Calculated properties

At the r2SCAN+U level, the (010) surface plane of GeV<sub>3</sub>O<sub>9</sub> (Cc, #9) (remark: with the H2O split) shows a H<sub>2</sub>O adsorption energy (ΔE<sub>ads</sub>) at a cationic metal or metalloid center of -2.03 eV and a cation-site adsorption energy of CO relative to that of H<sub>2</sub>O of 1.10 eV.

According to DFT (r2SCAN), Mg15PbB144N16 (R3m) has a net spin moment of 0.00 Bohr magnetons per atom.